DD-PBE0 on HSE06 geometries run on zinc-blende BN, Be-for-B substitution neighboring a N monovacancy, charge -1, spin 1/2, about Cs symmetry, nucleus: B with 3 N at 1.54 to 1.57 Å, with the most spin finished: ¹¹B Fermi contact term A_iso = 290 MHz, axial part b of the boron-11 hyperfine tensor (where A∥ = a + 2b) = 36.4 MHz, e²qQ/h for ¹¹B = -0.91 MHz, spin-up minus spin-down electron count in the atom's Voronoi cell = 0.512 electrons